- orthorhombic NaOH: HSE06 hybrid DFT computed band gap 4.92 eV
- Ca₃Al₂O₆ (I4/mmm, tetragonal): HSE06 hybrid DFT computed band gap 4.21 eV